Computed values

HfZrNbSb (#139) by PBEsol+DMFT → largest paramagnetic-state d-shell local moment at long times 0.094 μB, instantaneous d-shell moment (maximum over sites) 1.709 μB, m*/m_band 1.050